First-principles data

We ran r²SCAN on In2O2Y5 (space group Imma) and found that its ε″ (interband, 0.5 eV) is 23, its ε″ (interband, 0.75 eV) is 23, its ε″ (interband, 1 eV) is 19, its ε″ (interband, 1.25 eV) is 19, its ε″ (interband, 1.5 eV) is 21 and its ε″ (interband, 2 eV) is 15.
We ran r²SCAN on Y2PdGa2 (space group C2/m) and found that its ε″ (interband, 3 eV) is 8.2 and its ε″ (interband, 5 eV) is 8.6.
We ran r²SCAN on NbVRu (space group P4/nmm) and found that its ε″ (interband, 3 eV) is 31 and its ε″ (interband, 5 eV) is 13.
We ran r²SCAN on Ga3Sn5 (space group P4/mmm) and found that its ε″ (interband, 0.5 eV) is 52, its ε″ (interband, 0.75 eV) is 45, its ε″ (interband, 1 eV) is 43, its ε″ (interband, 1.25 eV) is 44, its ε″ (interband, 1.5 eV) is 30 and its ε″ (interband, 2 eV) is 13.
When Pd10SrY (space group Pmmm) is calculated with r²SCAN, the ε″ (interband, 0.5 eV) is 52, the ε″ (interband, 0.75 eV) is 39, the ε″ (interband, 1 eV) is 43, the ε″ (interband, 1.25 eV) is 39, the ε″ (interband, 1.5 eV) is 26 and the ε″ (interband, 2 eV) is 19.
We ran r²SCAN on AuPt5 (space group P4/mmm) and found that its ε″ (interband, 0.5 eV) is 150, its ε″ (interband, 0.75 eV) is 77, its ε″ (interband, 1 eV) is 50, its ε″ (interband, 1.25 eV) is 39, its ε″ (interband, 1.5 eV) is 29 and its ε″ (interband, 2 eV) is 20.
When B2C2Ho (space group P4/mbm) is calculated with r²SCAN, the ε″ (interband, 3 eV) is 4.3 and the ε″ (interband, 5 eV) is 4.7.
We ran r²SCAN on Ga4Ge3PtSr2 (space group P-4m2) and found that its ε″ (interband, 3 eV) is 16 and its ε″ (interband, 5 eV) is 7.6.
When AsPdRu (space group F-43m) is calculated with r²SCAN, the ε″ (interband, 3 eV) is 10 and the ε″ (interband, 5 eV) is 8.3.
When alpha-Ce (space group Fm-3m) is calculated with r²SCAN, the ε″ (interband, 0.5 eV) is 138, the ε″ (interband, 0.75 eV) is 146, the ε″ (interband, 1 eV) is 79, the ε″ (interband, 1.25 eV) is 59, the ε″ (interband, 1.5 eV) is 57 and the ε″ (interband, 2 eV) is 44.
When MgSc3Zn8 (space group P3m1) is calculated with r²SCAN, the ε″ (interband, 0.5 eV) is 103, the ε″ (interband, 0.75 eV) is 57, the ε″ (interband, 1 eV) is 45, the ε″ (interband, 1.25 eV) is 37, the ε″ (interband, 1.5 eV) is 33 and the ε″ (interband, 2 eV) is 19.
When AgCu3 (space group C2/m) is calculated with r²SCAN, the ε″ (interband, 0.5 eV) is 27, the ε″ (interband, 0.75 eV) is 6.9, the ε″ (interband, 1 eV) is 2.9, the ε″ (interband, 1.25 eV) is 1.5, the ε″ (interband, 1.5 eV) is 0.92 and the ε″ (interband, 2 eV) is 5.7.